Simulation summary

crystal	space group	system	method	remark	result
amorphous oxide with a metal composition of In:Ga:Zn = 2:1:3	-	In atom (bonded to 5 O; 2.69 Å from the defect) at interstitial H (charge +1; as a hydroxyl; nearest metals Zn at 2.4 Å, In at 2.7 Å, In at 2.7 Å, Zn at 2.9 Å and Zn at 3.0 Å)	HSE06 on r2SCAN geometries	such values missed their lab check, which had only other elements; a learned potential made the glass	C_Q (e²qQ/h) of ¹¹⁵In -204 MHz
NH₂/H-terminated Si(100)-(2×1) (one of each per dimer, all NH₂ on the same side of the dimer row)	-	Si atom (in ClH2Si; bonded to 2 H and Cl, and to N of the surface) of the adsorbed product of the step N-H* + SiH2Cl2 → N-SiH2Cl* + HCl, coverage 0.85 × 10¹⁴ cm⁻²	r2SCAN ΔSCF on r2SCAN+rVV10 geometries	not checked against measurements; the product may have lower forms	Si 2p3/2 XPS chemical shift vs. Si bonded to 2 H and 2 Cl in SiH₂Cl₂ vapor -2.87 eV; Si 2p3/2 core-level shift in the initial-state approximation, referenced to Si with 2 H and 2 Cl bonded neighbours in gaseous SiH₂Cl₂ -1.24 eV; final-state (relaxation) contribution to the Si 2p3/2 binding-energy shift vs Si bound to 2 H and 2 Cl in gaseous SiH₂Cl₂ -1.63 eV
antimony telluride (Sb₂Te₃)	-	primary knock-on antimony atom, tetradymite-type (R-3m), 6-fold Te coordination of the PKA, 140 atoms, 0 K, r2SCAN+rVV10 lattice constants, PKA direction [-1 0.39 0.61 0.14] in four-index hexagonal notation, 19° from the nearest PKA→neighbour bond vector, passing 1.0 Å from the Te atom 2.8 Å along its path	r2SCAN molecular dynamics	not checked against measurements; the damage lies in a narrow window, as a stronger kick left none; from the kinematics of one head-on collision with a free atom	kinematic threshold energy Eth of incident Xe ions for any lasting lattice damage 19.7 eV; electron beam energy threshold for any lasting displacement damage 663 keV
amorphous In-Ga mixed oxide with a molar In-to-Ga ratio of 1:2	-	O atom (neighbours Ga at 1.80 Å (which has 4 O), Ga at 1.83 Å (4 O), In at 2.22 Å (4 O); 3.0 Å from the defect) at an O vacancy (charge 0; the missing O was bonded to 1 In and 3 Ga; nearest metals In at 1.8 Å, Ga at 1.9 Å, Ga at 2.3 Å, Ga at 2.3 Å and Ga at 3.2 Å), convolved with a 1 eV broadening function, energies calibrated on the observed peak of ZnO	r2SCAN with a full core hole	not checked against measurements; a learned potential made the glass	O K-edge σ_abs at peak 1 of 4 0.85 Mb; oxygen K-edge photoabsorption cross section at peak 2 of 4 1.04 Mb; O K-edge XANES peak cross-section (peak 3 of 4) 0.53 Mb; O K-edge XAS peak cross-section (peak 4 of 4) 0.43 Mb
Zr diffusion along the Cu(111)/Ti(0001) coincidence interface	-	4:3 surface cells in registry, relative rotation 30°, titanium strained by -0.6% and -0.6%	RPBE	the same calculation in r2SCAN missed its lab check; an idealized interface	solute segregation energy from the preferred site in bulk copper (negative for binding) -0.16 eV
interstitial O near the interface of HfO2/SiO2 on Si(110)	-	1.1 Å into the amorphous HfO2 from interface 3, the second interface of SiO2 with HfO2, bonded to 3 Hf + 1 O at charge 0, bonded to 2 Hf at charge -2, Fermi level at the VBM of Si, against O2 molecules	r²SCAN	one site in one model; not checked against measurements	formation energy (q = 0) 0.98 eV; formation energy (q = -1) 0.03 eV
amorphous oxide with a metal composition of In:Ga:Zn = 1:2:1	-	In atom (bonded to 4 O; 2.56 Å from the defect) at interstitial H (charge +1; as a hydroxyl; nearest metals Ga at 2.4 Å, Ga at 2.5 Å, In at 2.6 Å, Ga at 2.7 Å and In at 3.0 Å)	r²SCAN	not checked against measurements; a learned potential made the glass; without the cell's charged background, about 0.2 eV higher per unit of positive charge; with the core hole its sign may differ	In 1s XPS binding energy shift (initial-state approximation) referenced to the mean of all In sites in the defect-free film 0.03 eV; initial-state chemical shift of the In 1s XPS binding energy from the same atom's defect-free value 0.32 eV
O vacancy near the Si(110)/nitrided SiO₂ interface	-	at a depth of 0.6 Å in amorphous SiO₂ from interface 1, 2-fold coordinated by Si	HSE	one site in one model; shallow levels aren't counted	most stable charge state over the full Si bandgap 0.00 e
bare Mo(110)	-	band of the bend of CH bonded to two C and two Mo (mixed with the C-C stretch of CH bonded to two C and two Mo; the 6th highest in wavenumber of 7 such; 4 modes per cell) at the reacting site before the step C5H5* → C5H4* + H* (earlier: Cp is adsorbed alone), 1.1 nm² cell	r2SCAN+rVV10	such values missed their lab check in r2SCAN+rVV10	harmonic vibrational frequency of the band's lowest mode 879 cm-1; maximum harmonic wavenumber among the band's modes 933 cm-1
Cu(acac)2 adsorbed on Al-terminated θ-CuAl2(001) precovered with 5.5 CH3 per nm²	-	1.83 nm² cell, acac: acetylacetonate	optB88-vdW//rev-vdW-DF2	the same calculation in rev-vdW-DF2 missed its lab check on clean surfaces; a bond is so stretched that an adsorbate may be little more than its pieces; the layer rearranges into a higher form than its reference, and a lower one may exist; an adsorbed state may be short-lived; the surface itself rearranges; it may split as it lands; the clean surface was searched harder than the layer	ΔE_ads relative to the clean surface (positive = weaker adsorption) 1.24 eV
first transition state in the aqueous cleavage of the Si-O bond of Si(OH)2F-OH by HF with H3PO4	-	3 further explicit waters, etchant at 1 mol/L, its parts already together, associative path; at this point: Si-F forms and H transfer	ωB97M-V/SMD//B3LYP-D4	-	Wiberg bond index of the Si–O bond to the leaving group 0.74; net atomic charge of the silicon centre from intrinsic atomic orbitals 1.98 e; q_IAO(leaving O) -0.89 e; Wiberg bond order (WBO) of the forming silicon–fluorine bond 0.17
Ta	Im-3m	Cr migration by the vacancy mechanism, path: the lowest for long-range travel, on Ta's site, paired with a vacancy of Ta	GGA-PBEsol	this method missed its lab check	ΔVm (> 0 if the migration barrier rises under compression) 2.5 Å3; strain derivative of the migration barrier for biaxial strain in the (110) plane (tensile positive), minimum over orientations -37 meV/%; biaxial strain sensitivity of the activation energy for migration, (110) plane, tension positive, signed maximum over orientations -25 meV/%; strain derivative of the migration barrier for uniaxial stress along [100] (tensile strain positive) -9 meV/%
α-cristobalite SiO₂(101) surface with a single-silanol density of 4.9 nm⁻²	-	reaction O-Mn(EtCp)* + NH3 → O-Mn(NH2)* + EtCpH (co-reactant's ligand exchange; following O-H* + Mn(EtCp)2 → O-Mn(EtCp)* + EtCpH; the grafted Mn is bonded to one O and one OH of the surface), 1.63 nm² slab cell	ωB97M-V//r2SCAN+rVV10	r2SCAN+rVV10 missed its lab check on barriers; a lower path may exist	activation energy with respect to the adsorbed reactant 1.65 eV; apparent barrier referenced to separated reactants 0.67 eV
BPSG with an atomic ratio B:P:Si = 3:2:14 (modeled as Si₂₈B₆P₄O₇₅)	-	reaction P=O + HCl → P(Cl)-OH of one molecule with one P=O bond, for one 1.45 Å bond taken as typical, with the attacked P fourfold coordinated by O at 1.45, 1.56, 1.56 and 1.58 Å and the doubly bonded O 1-fold coordinated by P	r2SCAN+rVV10	barely checked against measurements; the glass is a bond-switching model; probably about 0.2 eV too low, to judge by coupled cluster on molecules; includes a lasting rearrangement of the glass	transition-state energy relative to the gas-phase molecule and pristine glass 0.79 eV
polar orthorhombic (Pca21) ZrO₂ with Sc on 12.5% of the cation sites and compensating vacancies on 3.12% of the O sites	-	film orientation (001), biaxial strain +2%, one Zr₂₈Sc₄O₆₂ SQS, switching path: uniform, via tetragonal	LDA	not checked against measurements; the polar phase is strongly distorted; probably an upper bound; the tetragonal structure is distorted	polarization switching barrier 13.0 meV per formula unit
the aqueous cleavage of the Si-N bond of Si(OSiH3)(NH2)2-NHSiH3 (a cluster model of silicon oxynitride) by OH⁻ with N(CH3)4⁺	-	3 further explicit waters, etchant at 1 mol/L, its parts already together, associative path	LC-ωPBE-D3(BJ)/SMD//B3LYP-D4	this method missed its lab check	G_rel of the reactant complex (RC) at 25 °C, with the infinitely separated reactants set to zero 25.8 kJ/mol; Gibbs free energy of the first transition state (Si-O bond formation) relative to the separated reactants at 25 °C 50.6 kJ/mol; Gibbs energy change from the separated reactants to the first intermediate (adduct) at 25 °C 9.4 kJ/mol; free energy of the hydrogen-transfer transition state TS2 with respect to the isolated reactants at 25 °C 49.9 kJ/mol; Gibbs free energy change from the separated reactants to the second intermediate, an adduct, at 25 °C 47.4 kJ/mol; ΔG(separated reactants → Si-N cleavage TS3) at 25 °C 56.6 kJ/mol
the reaction RuF5* + AlCl3* → AlCl3F* + RuF4* on Al/Ru-terminated RuAl(110)	-	-	rev-vdW-DF2	this method missed its lab check; the path may rise further; only an estimate, as no saddle converged; further bonds break past the saddle	activation energy relative to the separately adsorbed reactants 0.10 eV
hexagonal lanthanum oxide	-	Y_La, charge +1, spin 1/2, about C1 symmetry, nucleus: La with 7 O at 2.32 to 2.80 Å, 2.8 Å from the atom with the most spin	HSE	the isotropic part lacks core polarization	isotropic hyperfine constant a_iso of ¹³⁹La -18.0 MHz; anisotropic HF constant b of ¹³⁹La (defined by A∥ = a + 2b) 0.86 MHz
a P vacancy with added H near the interface of Al2O3 on In-terminated InP(001)	-	2.0 Å into the InP from interface 1, the upper cation-terminated (001) face of InP against Al2O3	r²SCAN	one site in one model; the passivant doesn't stay bonded at the defect; includes a wider rearrangement of the stack; its depth differs with its charge; the same calculation in HSE06 missed its lab check	(+2/0) charge transition level above the VBM of InP 0.41 eV
IGZO (InGaZnO₄)	P2/m	Co_Ga, Ga and Zn ordered in rows, charge -1, spin 3/2, about Cs symmetry, nucleus: In with 6 O at 2.15 to 2.22 Å, 3.6 Å from the atom with the most spin, mean of 2 alike	DD-PBE0 on HSE06 geometries	rough, as it's sensitive to the k-mesh; the isotropic part lacks core polarization	A_iso(¹¹⁵In) 4.88 MHz; axial hyperfine parameter b for indium-115 (with A∥ = a + 2b) 0.47 MHz
Sn at the coincidence interface of Mo(110) with Ru(0001)	-	one solute atom per 1.05 nm², matched at 15:16 surface cells, rotated by 24.7°, Ru strained by 3% and 0.9%	GGA-PBEsol	the same calculation in r2SCAN missed its lab check; an idealized interface, with no sites tried inside the Ru	change in Griffith work of interfacial separation per solute atom (Rice-Wang, negative if embrittling), solute on the molybdenum fracture surface -1.90 eV
cubic yttrium oxide	Ia3̄	Ge_Y, yttrium site having 6 oxygen neighbours, mean distance 2.28 Å, excess of spin-up over spin-down worth 0 μB at charge +1 and 1 μB at charge 0	HSE	one charge is never the lowest (negative U); other motions may carry the capture; the carrier changes its orbital on the way; one vibration describes it poorly; the host also self-traps holes; from an extrapolated curve; such barriers missed their lab check, and real ones can be far lower	Marcus activation energy for hole capture by the defect in charge state 0 0.54 eV
HfZrO4	Pc	F on O's site next to Y on Zr's site, polar orthorhombic phase, Hf and Zr in alternate (001) planes, charge -1, spin 1/2, on the O site with 1 Hf and 2 Zr at a mean 2.11 Å, about C1 symmetry	DD-PBE0 on HSE06 geometries	this charge is never the stable one	total spin population on the F atoms 0.02 electrons; total spin population on the Hf atoms 0.12 electrons; total spin population on the O atoms 0.28 electrons; total spin population on the Y atoms 0.00 electrons; total spin population on the Zr atoms 0.58 electrons
Cl_O in amorphous Ga-Zn oxide (Ga:Zn = 2:1)	-	-	r²SCAN	a learned potential made the glass; not checked against measurements	site-to-site spread (1σ) in the reaction energy of filling V_O from ½Cl₂ (empty q = 0, filled q = +1, EF at the CBM) 0.41 eV; site-to-site spread (1σ) in the reaction energy of filling V_O from ½Cl₂ (empty q = +2, filled q = +1, EF at the CBM) 0.20 eV
O vacancy in the vicinity of the a-SiO₂/a-Al₂O₃ interface	-	within non-crystalline Al₂O₃, 5.2 Å from interface no. 1	HISS	one site in one model; a metastable level in HSE06; a nearby site is lower; a lower state of another sort isn't counted; includes a wider rearrangement of the stack; a lower structure may be missing; the same calculation in HSE06 missed its lab check	thermodynamic transition level ε(+2/+1) relative to the valence band maximum of amorphous Al₂O₃ 5.47 eV
heavily As-doped Si₃Ge (P-4m2) with 1.04% substitution on the Si sublattice (3.8×10²⁰ cm⁻³)	-	long-range-ordered alloy, q = 0 dopant with periodic images, nearest neighbors 2 Si and 2 Ge, r2SCAN lattice of the undoped host, site point group mm2, no SOC	LAK on r2SCAN geometries	not checked against measurements; another form is close in energy, and other methods may prefer it	number of conduction electrons per impurity atom 1
diamond (carbon)	-	(Si_C + Mg_C) complex, charge +1, spin 1/2, about Cs symmetry, nucleus: Si with 3 C at 1.82 Å and 1 Mg at 2.23 Å, part of the defect, 2.38 Å from the atom with the most spin	DD-PBE0 on HSE06 geometries	probably depends on the cell's size	integrated spin magnetization in the atom's Voronoi volume 0.001 electrons
a Ga vacancy near the interface of Al2SiO5 on GaN(0001)	-	3.5 Å into the GaN from interface 1, the Ga face, (0001), of GaN against Al2SiO5	HISS	one site in one model; the same calculation in HSE06 missed its lab check	(-2/-3) charge transition level above the VBM of GaN 2.90 eV
zircon (ZrSiO₄)	-	Rh_Zr, chemical potentials referenced to the elemental phases	HSE	a hybrid suits this metal reservoir poorly; not checked against measurements	defect formation energy at the valence band maximum (q = -2) 17.77 eV; defect formation energy at the valence band maximum (q = -3) 23.28 eV
aluminum-doped tetragonal ZrO₂ (space group P42/nmc) with Al on 12.5% of its cation sites and compensating vacancies on 3.12% of its O sites	-	Zr₂₈Al₄O₆₂ SQS supercell, one configuration, matched to the polar phase's (111) plane at +2% biaxial strain, own lowest-energy orientation	GGA-PBEsol	not checked against measurements; the tetragonal cell is distorted, and is tetragonal only on average	short lattice constant of the pseudocubic cell 5.072 Å; pseudocubic lattice parameter bpc, with apc ≤ bpc ≤ cpc 5.091 Å; longest cell edge in the pseudocubic setting 5.214 Å
dication [Ce(C₂H₃O₂)₂(H₂O)₆]²⁺ in water	-	bicapped square antiprismatic, singlet, ligand bound by 4 carboxyl O; ligand, in any protonation state: acetate	ωB97M-V/SMD//B3LYP-D4 with no outer waters	-	IAO net charge q(Ce) 1.40 e; mean intrinsic atomic orbital charge per acetate ligand -0.35 e; average intrinsic atomic orbital (IAO) charge per coordinated water molecule 0.22 e; partial charge on the most positive H atom from intrinsic atomic orbital analysis 0.437 e
interstitial O atom in the vicinity of the a-Al₂O₃/a-InGa₃Zn₂O₈ interface	-	depth 0.2 Å in a-Al₂O₃ from interface 1, q = +1: 1 Ga and 1 O neighbours, q = -2: 2 Ga and 1 Zn neighbours	TASK	one site in one model; a metastable level in HSE06; its depth differs with its charge; the same calculation in HSE06 missed its lab check	thermodynamic transition level ε(0/-1) relative to the valence band maximum of amorphous InGa₃Zn₂O₈ 1.15 eV; thermodynamic transition level ε(-1/-2) relative to the valence band maximum of amorphous InGa₃Zn₂O₈ 0.94 eV